MgSnO2(010) surface (space group P21/m), 3.6-Å-thick slab by HSE06@PBE -> electron affinity (EA) 2.7 eV